| Formula | System | Functional | Remark | Result |
|---|---|---|---|---|
| HCOOH* dissociation to COOH* + H* on N(CH3)2/Mo(110) with 2.7 N(CH3)2 species/nm² | supercell area of 1.12 nm² | optB88-vdW//rev-vdW-DF2 | the same calculation in rev-vdW-DF2 missed its lab check on clean surfaces' barriers | activation barrier from the adsorbed reactant 0.40 eV; reverse activation barrier from the separately adsorbed products 1.02 eV; energy of the transition state less that on the clean surface, both relative to the gas 0.01 eV |
| reaction Al(N(CH3)2)3* → Al(N(CH3)2)2* + N(CH3)2* on Al-terminated θ-CuAl2(001) precovered with 1.1 iPr-amd per nm² | 1.83 nm² cell, iPr-amd: N,N'-diisopropylacetamidinate | optB88-vdW//rev-vdW-DF2 | the same calculation in rev-vdW-DF2 missed its lab check on clean surfaces' barriers; the surface itself rearranges | activation barrier from the adsorbed reactant 1.06 eV |